First-principles data

When silver at the yttrium position (AgY) in monoclinic C₃N₆Y₂ (C2/m) (1/6 substitution) is calculated with HSE06 (remark: doubtful: the moment doesn't fit the electron count, so bands are partly filled on this k-mesh), the calculated largest gap near E_F is 2.726 eV, the calculated gap between the highest occupied and lowest unoccupied levels is 0.000 eV, the net spin magnetic moment per cell is 1 Bohr magnetons and the largest atomic spin magnetic moment is 0.179 Bohr magnetons.

When NiCuAl3 (R3m) is calculated with HSE06, the calculated band gap E_g is 0.0 eV.

When monoclinic Hg₂S₂Se₃TeZn₄ (Cm) is calculated with HSE06, the calculated band gap E_g is 1.0 eV.

When Ti2Ir2Co2ZnGa (P-4m2) is calculated with PBEsol+DMFT, the largest persistent d-electron local moment in the paramagnet is 0.443 Bohr magnetons and the max. d-shell μ_inst is 1.560 Bohr magnetons.

When tetragonal CoFeMn₂N₄ (I4̄) is calculated with GAM, the density of states N(E) averaged over approximately E_F ± 0.4 eV is 0.817 states/eV per atom.

When a (100)-oriented surface of tetragonal InPd₂Th₂ (P4/mbm) (7.8 Å thin film) is calculated with r2SCAN+D3(BJ)-ATM+SOC, the calculated band gap E_g is 0.0 eV.

We ran PBEsol on iron at the nickel position (FeNi) in tetragonal B₂NiTi₂ (P4/mbm) (1/8 substitution) and found that its density of states N(E) averaged over approximately E_F ± 0.4 eV is 0.607 states/eV per atom.

We ran HSE06 on a neutral antimony-site vacancy (VSb) in a sheet of Cu₂Sb₂Se₅ (36 atoms per supercell) and found that its density of states N(E) averaged over approximately E_F ± 0.4 eV is 0.326 states/eV per atom.

We ran SevenNet-0 (machine-learned potential) on a neutral native beryllium interstitial (Beᵢ) in tetragonal Be₂SSe₄Zn₃ (I4̄m2) (50-atom simulation cell, with respect to the elemental phases) (remark: doubtful) and found that its formation energy E_f is 1.0 eV.

When a (100)-oriented surface of tetragonal Ge₂Ni₂Yb (I4/mmm) (4.0 Å thin film) is calculated with PBEsol, the work function φ is 4.2 eV.

We ran r2SCAN on monoclinic Al₆CoPt (Cm) and found that its density of states N(E) averaged over approximately E_F ± 0.4 eV is 0.424 states/eV per atom, its spin polarisation near the Fermi level is -14.39 % and its largest atomic spin magnetic moment is 1.605 Bohr magnetons.

We ran r2SCAN on Ta2C (Pnma) and found that its density of states N(E) averaged over approximately E_F ± 0.4 eV is 0.223 states/eV per atom, its G_Hill is 160.2 GPa, its Hill Young's modulus E_H is 402.3 GPa, its ν_H is 0.255, its longitudinal acoustic velocity (polycrystalline average) is 5.699 km s⁻¹ and its polycrystalline shear wave velocity is 3.266 km s⁻¹.

When a (100)-oriented surface of tetragonal Ca₂CuFeO₃Se (P4/nmm) (7.6 Å thin film) is calculated with HSE06, the magnetic moment per atom is 0.6 μB/atom.

When Cr3C2 (Cmcm) is calculated with HSE06, the density of states N(E) averaged over approximately E_F ± 0.4 eV is 0.454 states/eV per atom.

When germanium at the cobalt position (GeCo) in full-Heusler AlCo₂Fe (1/16 substitution) is calculated with PBEsol+DMFT, the largest persistent d-electron local moment in the paramagnet is 2.545 Bohr magnetons and the max. d-shell μ_inst is 2.758 Bohr magnetons.

When niobium at the silicon position (NbSi) in beta-silicon nitride (8.33% Nb substitution) is calculated with r2SCANh, the calculated largest gap near E_F is 2.187 eV, the calculated gap between the highest occupied and lowest unoccupied levels is 1.392 eV and the net spin magnetic moment per cell is 1 Bohr magnetons. Experimentally, undoped Si3N4 (amorphous) has a band gap of 5.0 eV (stoichiometric).

When O substituting for N (site 6 of 6) in Sc2In3GaN6 (Cm) (1 in 24) is calculated with r2SCAN+rVV10, the substitution energy is -2.0 eV.

We ran r2SCAN on monoclinic AsGa₄P₂Sb (Pm) and found that its a-axis lattice constant is 6.953 Å, its lattice constant b is 4.012 Å and its unit-cell edge length c is 6.964 Å.

We ran B1WC on tetragonal CdCu₂GeTe₄ (I4̄2m) and found that its calculated gap between the highest occupied and lowest unoccupied levels is 0.697 eV.

We ran PBEsol on hexagonal La₃Ni₂RhSn₃ (P6̄2m) and found that its density of states N(E) averaged over approximately E_F ± 0.2 eV is 0.449 states/eV per atom, its G_Hill is 46.42 GPa, its Hill Young's modulus E_H is 119.9 GPa, its elastic tensor component C11 is 144.0 GPa, its elastic tensor component C12 is 55.68 GPa and its elastic tensor component C13 is 78.32 GPa.

We ran HSE06 on a neutral Ga-on-Ti antisite in Ga2Ti2O7 (P21/c) (44-atom cell, from the pure elements) (remark: doubtful: it includes the strain energy of another functional's geometry) and found that its formation energy E_f is 6.3 eV.

We ran PBEsol on tetragonal BaSr₂Zn (P4mm) and found that its density of states N(E) averaged over approximately E_F ± 0.4 eV is 1.050 states/eV per atom.

When monoclinic AlC₃Mg₂Nb₆ (Cm) is calculated with WC (remark: doubtful: it includes the strain energy of another functional's geometry), the excess enthalpy over a mechanical mixture of R3m MgNb₂C and R3m AlNb₂C is -0.734 meV/atom.

When tetragonal lithium aluminum oxide (I4₁/amd) is calculated with WC, the calculated largest gap near E_F is 5.837 eV and the calculated gap between the highest occupied and lowest unoccupied levels is 5.837 eV.